Calculated properties

* amorphous SiO2 with 4.1 OH per nm², bis(2,4-dimethylpentadienyl)ruthenium adsorbed, 1.45 nm² cell, gas at 10 Pa: transition-state theory on ωB97M-V//r²SCAN+rVV10 (remark: not checked against measurements; one patch of a glass that a learned potential made; the slab has a lower form) log10 θ_mol,eq (fractional, non-reactive) at 250 °C -1.7
* NH2/NH-terminated amorphous Si3N4 (4.3 NH2/nm², 4.3 NH/nm²), tetrakis(dimethylamido)hafnium adsorbed, 1.16 nm² cell, gas at 10 Pa: transition-state theory on HSE06-D3(BJ)//r²SCAN+rVV10 (remark: not checked against measurements; one patch of a glass that a learned potential made; the adsorbed molecule has a nearly broken bond; the slab has a lower form) log10 θ_mol,eq (fractional, non-reactive) at 250 °C -8.0
* amorphous Al2O3 with 7.2 OH/nm², MoCl5 adsorbed on a full inhibitor layer of iodoethane (bound by EtI + H* → C2H5* + HI; 4.5 per nm²), 1.11 nm² cell, gas at 10 Pa: transition-state theory on rev-vdW-DF2//r²SCAN+rVV10 (remark: not checked against measurements; one patch of a glass that a learned potential made; the slab has a lower form; with estimated vibrations) log10 θ_mol,eq (fractional, non-reactive) at 400 °C -7.9
* pristine W(110), bis(tert-butylimido)bis(dimethylamido)molybdenum adsorbed on a full inhibitor layer of aniline (bound by aniline → C6H6N* + ½ H2; 2.0 per nm²), less one molecule per cell,, 1.48 nm² cell, gas at 10 Pa: transition-state theory on optB88-vdW//r²SCAN+rVV10 (remark: not checked against measurements; with estimated vibrations) log10 θ_mol,eq (fractional, non-reactive) at 250 °C 0.0
* pristine Cu(111), HfI4 adsorbed on a full inhibitor layer of acetylacetone (enol) (bound by Hacac → C5H7O2* + ½ H2; 2.7 per nm²), 1.48 nm² cell, gas at 10 Pa: transition-state theory on r²SCAN+rVV10 (remark: not checked against measurements; it binds more strongly between the inhibitors; with estimated vibrations) log10 θ_mol,eq (fractional, non-reactive) at 250 °C -10.0
* pristine Ru(0001), bis(ethylcyclopentadienyl)ruthenium adsorbed on a full inhibitor layer of trimethoxy(propyl)silane (bound by Si(nPr)(OMe)3 → SiC6H15O3* + ½ H2; 1.9 per nm²), 1.57 nm² cell, gas at 10 Pa: transition-state theory on r²SCAN+rVV10 (remark: not checked against measurements; with estimated vibrations) log10 θ_mol,eq (fractional, non-reactive) at 250 °C -7.0
* amorphous HfO2 with 6.7 OH per nm², pyrrole adsorbed, 1.19 nm² cell, gas at 10 Pa: transition-state theory on HSE06-D3(BJ)//r²SCAN+rVV10 (remark: not checked against measurements; one patch of a glass that a learned potential made) log10 θ_mol,eq (fractional, non-reactive) at 250 °C -4.1
* pristine Mo(110), bis(ethylbenzene)molybdenum adsorbed on a full inhibitor layer of pyridine (bound by pyridine → C5H4N* + ½ H2; 4.6 per nm²), 1.54 nm² cell, gas at 10 Pa: transition-state theory on optB88-vdW//r²SCAN+rVV10 (remark: not checked against measurements; a structure isn't fully relaxed; with estimated vibrations) log10 θ_mol,eq (fractional, non-reactive) at 250 °C -6.0